With r2SCAN+rVV10//rev-vdW-DF2, we obtain for solid Bi(C15H39N4Si3) (C15H39N4Si3 has SMILES C[Si](C)(C)[N-]CCN(CC[N-][Si](C)(C)C)CC[N-][Si](C)(C)C) (molecular crystal, space group R-3, 2 formula units per primitive cell) (remark: the same calculation in rev-vdW-DF2 missed its lab check on differences between like compounds; melting and decomposition are ignored) a log10 of the vapor pressure in Pa at 25 °C of -5.4, a log10 of the vapor pressure in Pa at 100 °C of -0.5, a log10 of the vapor pressure in Pa at 150 °C of 1.8, a log10 of the vapor pressure in Pa at 200 °C of 3.5 and a T_sub at a vapor pressure of 1 Torr of 433 K.
With GGA-PBEsol, we obtain for the band of the bend of CH bonded to three Si (2 modes per cell) at the reacting site before the step Cl* + H* → HCl(g) (at the two atoms of one dimer (Si-Cl and C-H)) on otherwise pristine 2×1-reconstructed silicon (001) surface (2.4 nm² surface cell) an intensity-weighted band center in the harmonic approximation of 912 cm-1.
With HSE06 on r2SCAN geometries, we obtain for an O atom (bonded to 1 In and 2 Ga; 2.82 Å from the defect) at an O vacancy (charge +2; the missing O was bonded to 1 In, 1 Ga and 1 Zn; nearest metals Ga at 1.9 Å, Zn at 2.1 Å, In at 3.0 Å, In at 3.1 Å and In at 3.4 Å) in amorphous 1:2:1 indium-gallium-zinc oxide (remark: such values missed their lab check; a learned potential made the glass; the structure isn't a minimum in HSE06; includes a lasting rearrangement of the glass) a ¹⁷O quadrupolar coupling constant C_Q of 6.02 MHz.
With ωB97X-D3(BJ), we obtain for the gas-phase reaction Mo(cyclo[CH2CHCHCHCHCHCH])(CO)2 + Si(OH)(CH3)(OSiH3)2 → MoH(cyclo[CH2CHCHCHCHCHCH])(OSi(CH3)(OSiH3)2)(CO)2 (second reactant: a molecular model of a silanol beside a methyl; surface modeled: a low-k organosilicate) a ΔS‡(298 K, 1 bar) relative to separated reactants on the singlet surface of -212.3 J/(mol K) and a vibrational zero-point component of Δ‡H on the singlet PES referenced to the separated reactants of -6.4 kJ/mol.
With rev-vdW-DF2//r2SCAN+rVV10, we obtain for the reaction O-AlMe(OiPr)* + H2 → O-AlH(OiPr)* + CH4 (co-reactant's ligand exchange; following O-H* + AlMe2(OiPr) → O-AlMe(OiPr)* + CH4; the grafted Al is bonded to one O and one OH of the surface) on (101) surface of α-cristobalite SiO₂ with 4.9 Q³ silanols per nm² (cell area 1.63 nm²) (remark: not checked against measurements) a reactant Ead (negative for exothermic adsorption) of -0.07 eV, an overall reaction energy ΔE (isolated reactants → isolated products) of -0.17 eV, a reaction energy from isolated reactants to adsorbed products (before desorption) of -0.32 eV and an energy of desorption of the volatile reaction product of 0.16 eV.
Calculations on vanadium (V, which isn't a vacancy) on Mg's site in MgO (Fm-3m) (charge 0, spin 3/2, about Oh symmetry, nucleus: V with 6 O at 2.14 Å, part of the defect and with the most spin) with r2SCAN on HSE06 geometries (remark: not checked against measurements) yield a quadrupole coupling constant e²qQ/h for ⁵¹V of 0.00 MHz.
Calculations on the Ge_Ti defect 0.4 Å beneath the Si/Ti-terminated (210) surface of TiSi (axes labelled so that b < c < a) with rev-vdW-DF2 yield a height of Ge relative to the top atomic plane of the clean surface of -0.24 Å, a Ge displacement from the ideal lattice site of 0.31 Å, a distance between Ge and the closest Si atom of 2.53 Å, a distance between Ge and the closest Ti atom of 2.99 Å, an AIM atomic charge q_Ge of -0.05 e and a largest atomic displacement in the host lattice of 0.19 Å.
Calculations on an O atom (bonded to 3 In and 1 Ga; 3.44 Å from the defect) at interstitial H (charge -1; as a hydroxyl; nearest metals In at 2.4 Å, In at 2.6 Å, In at 2.8 Å, In at 2.8 Å and In at 3.5 Å) in a-InGaO (In:Ga = 3:1) with HSE06 on r2SCAN geometries (remark: such values missed their lab check; a learned potential made the glass; it may ionize in a larger cell; metals trap two of the electrons, and in HSE06 such forms are almost never as stable as charge +1; includes a lasting rearrangement of the glass) yield a ¹⁷O quadrupolar coupling constant C_Q of 3.35 MHz.
With rev-vdW-DF2//r2SCAN+rVV10, we obtain for pyridine adsorbed on GaN(0001), with three Cl for every four top Ga atoms (molecularly adsorbed at 0.95 per nm²) (remark: not checked against measurements; the slab has an unscreened polarization field) an adsorption energy, negative when adsorption is favourable of -0.35 eV.
Calculations on MeOH adsorbed on GaAs(100)-(2×2), ending in As-S pairs (molecularly adsorbed at 0.78 per nm²) with r2SCAN+rVV10 yield a minimum H-bond length, adsorbate O-H···S (H···acceptor distance) of 2.42 Å, a largest adsorption-induced change in C-O bond length of 0.011 Å, a largest adsorption-induced change in O-H bond length of 0.007 Å and a largest adsorption-induced change in C-H bond length of -0.006 Å.
With RPBE//rev-vdW-DF2, we obtain for the reaction Hf(NH)I3* → HfI3* + NH* on Hf/N-terminated HfN(100) (remark: this method puts whole depositions too far uphill) a ΔrE for separately adsorbed species of 1.93 eV.
Calculations on a C atom (bonded to 1 H at 1.10 Å and 3 Si at 1.86 to 1.87 Å; bonded to the added H; 1.0 Å into the 4H-SiC from the interface at the Si face (0001) of 4H-SiC) at a Si vacancy with added 2 H (charge 0; 3.0 Å into the 4H-SiC from the interface at the Si face (0001) of 4H-SiC) in a stack of SiO₂ on the {0001} faces of 4H-SiC with HSE06 ΔSCF (remark: atoms' shifts narrowly missed their lab check; one small model of the interface) yield a C 1s core-level shift (CLS) referenced to the average binding energy inside the 4H-SiC with the defect absent of 0.34 eV.
Calculations on rutile GeO₂ (P42/mnm) with Ta at 4.17% of the Ge positions and a dopant density of 1.5 × 10²¹ /cm³ (neutral dopants in a periodic supercell, undoped r2SCAN lattice parameters, without SOC) with r²SCAN (remark: not checked against measurements; dopant states pin the Fermi level, so the carrier count is an estimate) yield an EF − EC of 0.355 eV.
With r2SCAN with HSE06 band edges, we obtain for an Al interstitial defect in Zn₇MgSe₈ (F4̄3m) (ordered alloy, elemental reference states for all atomic chemical potentials) (remark: a lower state may be missing; the guest may have taken a host atom's site; an unsure finite-size correction; not checked against measurements) a ΔHf (EF = E_VBM + Eg/2) of 1.49 eV and a preferred defect charge q with the electron chemical potential at mid-gap of 3 e.
Calculations on one S atom on free-standing pristine graphene with RPBE-D3(0) on r2SCAN+rVV10 geometries (remark: barely checked against measurements) yield an E(host) + E(free atom) − E(host + atom) at the lowest-energy site of 0.61 eV.
With RPBE, we obtain for manganese substituted for silicon at the coincidence interface joining the silicon-terminated (111) faces of CoSi₂ and 3C-SiC (Γ = 1/1.10 atoms/nm², 9:13 interface supercell, twisted by 13.9°, SiC lattice strained 1.5% and 1.5%) (remark: not checked against measurements; an idealized interface, with no sites tried inside the SiC) an energy change on moving the solute from a substitutional site in bulk CoSi₂ to the most stable segregation site of -0.37 eV.
Calculations on the reaction Ni(CH3CH(CH3)NC(CH3)NC(CH3)CH3)(iPr-amd)* → Ni(iPr-amd)* + CH3CH(CH3)NC(CH3)NC(CH3)CH3* on Al-terminated NiAl(100) (iPr-amd: N,N'-diisopropylacetamidinate) with rev-vdW-DF2 (remark: this method puts whole depositions too far uphill) yield a ΔrE for separately adsorbed species of -1.29 eV.
Calculations on the band of the bend of SiH bonded to three Si (2 modes per cell) at the reacting site after the step PH3(g) → PH2* + H* (at the two atoms of one dimer (bare Si and bare Si)) on 2×1 reconstruction of clean Si₀.₇₅Ge₀.₂₅(001) (2.4 nm² surface cell) with rev-vdW-DF2 (remark: the product may have lower forms) yield an intensity-weighted band center in the harmonic approximation of 596 cm-1.
With r2SCAN with half a core hole, we obtain for the O atom (of those within 4 Å) whose 1s level changes most at an O vacancy (charge +2) in a-InGaZnO₄ (remark: such values missed their lab check; a learned potential made the glass; some sites include a lasting rearrangement of the glass) a maximum signed shift among 71 sites of the O K-edge NEXAFS onset from that of the same atom in the defect-free cell of 1.11 eV, a SD (1σ) of the shift in O K-edge XANES onset energy over 71 sites of 0.40 eV, a ΔE_onset at the O K absorption edge (same atom, with defect minus without), mean over the 5 sites with 2 In + 1 Ga coordination of -0.55 eV and an average defect-induced shift in the absorption onset of the O K edge, same atom with and without the defect, for the 3 absorbing sites bonded to 3 In of -0.16 eV.
With HSE, we obtain for Hf-site In in ferroelectric orthorhombic hafnium oxide (charge 0, spin 1/2, about C1 symmetry, nucleus: In with 7 O at 2.07 to 2.47 Å, part of the defect, 2.47 Å from the atom with the most spin) (remark: a lower, rearranged state exists; the electron may be partly the host's own) a quadrupolar coupling constant CQ of ¹¹⁵In of -154 MHz, an EFG asymmetry parameter η of 0.76, an integrated spin magnetization in the atom's Voronoi volume of 0.000 electrons, a local s-channel spin population (PAW-sphere projection) of -0.004 electrons, a spin-up minus spin-down p occupation in the atom's PAW sphere of -0.002 electrons and an atomic d spin population ρd (PAW sphere) of 0.004 electrons.
Calculations on an O atom (bonded to 2 In and 2 Zn; 3.07 Å from the defect) at interstitial H (charge +1; as a hydroxyl; nearest metals Ga at 2.6 Å, Zn at 2.6 Å, In at 2.7 Å, In at 2.7 Å and In at 2.7 Å) in amorphous 2:3:1 indium-gallium-zinc oxide with HSE06 on r2SCAN geometries (remark: such values missed their lab check; a learned potential made the glass; the structure isn't a minimum in HSE06; includes a lasting rearrangement of the glass) yield a ¹⁷O quadrupolar coupling constant C_Q of 3.21 MHz.
With r2SCAN ΔSCF on r2SCAN+rVV10 geometries, we obtain for an F atom (in F4Mo; bonded to Mo) of reacted MoF6 (split into F4Mo (on Al and N) and 2 × F (on Al)) on pristine AlN(101̄0) (at a coverage of 1.08/nm²) (remark: not checked against measurements; other products may be lower; less sure, as electrons probably drifted into a level that the hole pulls down) an EB(F 1s) − EB(F 1s, F bonded to Mo in MoF₆ gas) of -3.46 eV and a final-state relaxation contribution to the F 1s chemical shift from fluorine bonded to molybdenum in the free MoF₆ molecule of -2.12 eV.
Calculations on the elementary step CH₃OH* → CH₂OH* + H* on PF₃-covered Ru(0001) with 2.9 preadsorbed PF₃ per nm² (supercell area of 1.02 nm²) with harmonic transition-state theory on r2SCAN+rVV10//rev-vdW-DF2 (remark: the same calculation in rev-vdW-DF2 missed its lab check on clean surfaces' barriers; any barrier to entering the layer is left out) yield a decadic logarithm of the reactive sticking coefficient at 300 °C in the absence of blocking by the layer of -0.3.
With r²SCAN, we obtain for a Ni interstitial defect in theta-alumina (most stable configuration on the diffusion path) (remark: a rival form or path lies close; the supercell may bias an open shell's anisotropy; not checked against measurements) a P_min (q = +2, EF at VBM), lowest principal value of the elastic dipole tensor Pij (P > 0 for expansion) of 1.9 eV, a middle eigenvalue of the elastic dipole tensor, charge state +2, EF at the valence band maximum (positive for lattice expansion) of 15.7 eV and a largest elastic dipole eigenvalue at charge +2, Fermi energy at the valence-band maximum (positive if the lattice expands) of 29.1 eV.
With RPBE on rescaled r2SCAN geometries, we obtain for one boron atom introduced into the amorphous W₂N structure (in one cell, at the most stable site, with nearby atoms W 2.14, W 2.19, W 2.20, W 2.29, W 2.29, W 2.37, W 2.49 Å away, without zero-point energy) (remark: not checked against measurements; the glass itself settled at a site, which makes this unsure; a most stable site has a host atom moved to another place, and a lower one may have been missed; a learned potential made the glass) a minimum solution energy over sites, per atom, relative to α-rhombohedral B of -1.31 eV.
Calculations on the reaction O-H* + O-AlMe2* → (O)2AlMe* + CH4 (later ligand exchange; following O-H* + AlMe3 → O-AlMe2* + CH4; the grafted Al is bonded to one O and one OH of the surface) on amorphous Ta2O5 with 4.7 OH per nm² (1.27 nm² cell) with r2SCAN+rVV10 (remark: this method missed its lab check on barriers; one patch of a glass that a learned potential made) yield a reaction barrier of 0.96 eV and a reverse barrier height with respect to the products in their adsorbed state of 1.26 eV.
Calculations on the reaction Sn-O + H2O → Sn-OH + H-O of one molecule with one Sn-O bond in ZnSnO₃ (amorphous) (for one 2.15 Å Sn–O bond chosen for a low-energy transition state, attacked Sn bonded to 6 O, leaving O bonded to 2 Sn and 1 Zn at 102° and 103° to that bond) with r2SCAN+rVV10 (remark: this method missed its lab check on reaction energies; a learned potential made the glass; other bonds change too; the search is unsure in glasses with a metal; the attacked bond doesn't fully break) yield a change in Gibbs free energy on reaction at 1 bar per gaseous species and 25 °C of 0.41 eV, a change in Gibbs free energy on reaction at 1 bar per gaseous species and 400 °C of 1.09 eV and a change in Gibbs free energy on reaction at 1 bar per gaseous species and 900 °C of 1.95 eV.
Calculations on Y-site Ni in bixbyite yttrium oxide (6-coordinate Y site, mean Y–O bond length 2.28 Å, spin-only moments 1 μB (charge -2) and 0 μB (charge -3), charge -2 in a higher-lying local minimum) with r²SCAN (remark: it has rearranged away from the named sites; the host also self-traps holes; such values missed their lab check) yield a full width at half maximum of the emission band at 0 K for hole capture at charge -3 of 0.47 eV.
Calculations on HfSi2 (Cmcm) (C49 structure, axes c < a < b, in tension along [100], other stresses relaxed) with RPBE (remark: the same calculation in r2SCAN missed its lab check; in r2SCAN an instability sets in before the peak) yield an ideal tensile strength σ_ideal at the first Cauchy stress maximum of 20.9 GPa.
With r²SCAN, we obtain for interstitial O at the (11-21)[1-100] symmetric tilt grain boundary in hcp Ti (one O atom per 0.25 nm² of GB area, tension normal to the GB at 0 K, lateral lattice parameters fixed, 36-site bicrystal, minimum width 5.1 Å, GB spacing 13 Å) (remark: not checked against measurements; a lower structure of the boundary may exist; the cell's two boundaries interact; the boundary hardly binds this guest, so it's unlikely to reach this coverage; a rearranged structure's, as it gave way in part first, so it may depend much on the loading steps; a magnetic state lies lower at the highest stress; usually a few % past an instability) an ideal tensile strength (ITS, max. normal stress) of 17.9 GPa.
Calculations on Be on Si's site in HfSiO4 (I41/amd) with DD-RSH-CAM yield a zero-phonon line (ZPL) for electron capture at q = -1 of 5.85 eV, a relaxation energy for electron capture in charge state -1 of 1.70 eV, an average vibrational quantum for electron capture by a centre of charge -1 of 63 meV, a lower bound on the Huang–Rhys factor S for electron capture in charge state -1 of 26.8, a configuration-coordinate crossing-point barrier for electron capture by the -1 charge state of 2.54 eV and a photoluminescence peak energy for radiative recombination of a conduction-band electron with the defect in charge state -1 of 4.15 eV.
Calculations on substitutional Zr in carbon (C) (Fd3̄m) (charge -1, spin 1/2, about D2d symmetry, nucleus: C with 4 C at 1.53 to 1.55 Å, 4.38 Å from the atom with the most spin, mean of 8 alike) with r2SCAN on HSE06 geometries (remark: in a test radical the isotropic part was over 25% off the all-electron value) yield a ¹³C isotropic hyperfine parameter a_iso of 8.83 MHz and a ¹³C anisotropic hyperfine parameter b (A∥ = a + 2b) of 0.30 MHz.